First-principles data

| Formula | Symmetry | System | Theory | Remark | Result |
|---|---|---|---|---|---|
| CaS2C2O6F6 | R-3 | freestanding sheet, thickness of 2 layers | rVV10 | - | cleavage energy 0.14 J/m2 |
| GaAl2P3 | P3m1 | neutral P vacancy (next to 1 Al and 3 Ga), 24-atom cell | PBEsol+D3 | doubtful: the moment doesn't fit the electron count, so bands are partly filled on this k-mesh | total spin moment ms of the cell 0.555 μ_B; maximum local spin moment 0.100 μ_B |
| Ti2ZnN MAX phase | - | S_N, sublattice concentration 1/8 | DFT-PBEsol | - | density of states N(E) averaged over approximately EF ± 0.4 eV 0.565 states/eV per atom |
| Sc3GeS2 | P-3m1 | - | r2SCAN+D3(BJ)-ATM | - | density of states N(E) averaged over approximately EF ± 0.4 eV 0.388 states/eV per atom |